1. SrPbO2 (001) surface (P21/m, No. 11): r2SCAN+rVV10 semilocal electron affinity 2.45 eV, semilocal ionisation energy 4.94 eV
2. L10 MnIr (P4/mmm): r2SCAN net moment 0.00 μB/atom
3. Ti2GeSi3 (Pmmn, No. 59), single arsenic impurity atom: r2SCAN heat of solution of As 0.12 eV, heat of solution of As at saturation 0.69 eV, change of volume by one atom of As 0.3 Å³
4. SrMg2Sb2 (P-3m1, No. 164), face: (1 0 1), atoms: as cut: a search for surface states (r2SCAN) computed part of the gap that surface states fill 0.00 eV, computed reach of filled surface states into the gap 0.00 eV, computed reach of empty surface states into the gap 0.00 eV
5. Ag8Se (I4/mmm, No. 139): r2SCAN+rVV10 bulk modulus 104 GPa
6. Cu13Ge2 (P-1, No. 2), He(i): r2SCAN binding energy of one added He atom -3.55 eV, volume that one added He atom takes up 12.6 Å³, change of the cell's net moment with one He atom added 0.00 μB
7. Sr7W4O19 (401) surface (C2/m, No. 12): r2SCAN surface energy 0.74 J/m2
8. Sr8Pd23MoO32 (100) surface (I-4m2, No. 119): r2SCAN work function 3.31 eV
9. TlTeS (P21/c), carriers: holes: HSE06 hole mass in HSE06, in the lightest direction 0.24 mₑ, hole mass in HSE06, in the heaviest direction 0.53 mₑ, assured density-of-states mass of the holes in HSE06 0.33 mₑ, complexity factor of the holes in HSE06 1.0, assured complexity factor of the holes in HSE06 1.0, least vertical distance from the holes' band to the next, near its edge, in HSE06 0.40 eV
10. Sc9Al3O2 (P-3m1), (10-10) surface: r2SCAN+rVV10 work function 3.48 eV
11. Zr2Cd3 (I4/mmm), (001) surface: RPBE adsorption energy of H by RPBE 0.31 eV, adsorption energy of OH by RPBE 0.18 eV, adsorption energy of H less that of OH by RPBE 0.13 eV
12. Hf5TiN6 (C2/m, No. 12): HSE06 computed band gap 0.00 eV
13. Nb8Rh (5-1-43) surface (R-3, No. 148): r2SCAN surface energy 2.59 J/m2
14. ScGe3 (131) surface (Cmcm, No. 63): r2SCAN+rVV10 surface energy 1.17 J/m2
15. HfBr2F2 (P4/mmm, No. 123): HSE06+D3 computed least direct gap 3.93 eV, computed band gap with spin-orbit coupling 3.73 eV, density 4.22 g/cm³, energy above competing phases 97 meV/atom
16. Cu3O2(BO3) (P21/c, No. 14): r2SCAN density 5.18 g/cm³, energy above competing phases 24 meV/atom, cohesive energy 4.78 eV/atom
17. Mg4Te3S (Pmm2, No. 25): r2SCAN bulk modulus 41 GPa
18. PbLa2Te4 (I-42d): r2SCAN+rVV10 energy of formation -1.45 eV/atom
19. CaGeO3 (P21/c): r2SCAN electronic permittivity by r2SCAN 3.14
20. ZrSnO3 (Amm2, No. 38): HSE06 computed least direct gap 3.41 eV
21. Rb2InGe4As7 (Cm), (100) surface: r2SCAN+rVV10 surface energy 0.38 J/m2
22. Ir3InGa2 (103) surface (P4/mmm, No. 123): r2SCAN work function 4.92 eV
23. HfSeI (001) surface (P42/mmc, No. 131): r2SCAN+rVV10 ionization energy 4.37 eV
24. Cu8MnAl15O32 (C2/m, No. 12): r2SCAN+U energy of formation -2.55 eV/atom